Compound	Symmetry	Method	Alloy formation enthalpy from the F-43m parent compounds BeTe and BeSe [meV per atom]
Be2TeSe	P-4m2	PET-MAD-S 1.6 (machine-learned potential)	37.21